formula & symmetry & system & expt. & method & calculated widest gap near the Fermi level [eV] & calculated gap between filled and empty levels [eV] \\
\hline
Cd2Zn3Te5 & R3m & As substituting for Te (site 4 of 5), 1 in 20 & Cd0.4Zn0.6Te (alloy, zinc blende, F-43m): optical gap = 1.7 eV (film, direct; thermally evaporated, annealed at 400 C in Ar, UV-VIS-NIR spectroscopy) & HSE06 & 1.664 & 0.000 \\
Sr4PbO5 & I4 & neutral Pb vacancy, 40-atom cell & - & HSE12 & 2.454 & 2.454 \\
CdZn2SSe2 & I-4m2, No. 119 & - & - & DD-r2SCANH & 2.568 & 2.568 \\
KAuI4O12 & P1, No. 1 & iodine-site tin (Sn(I)) (site 3 of 4), 25% Sn doping & - & HSE06 & 1.951 & 0.000 \\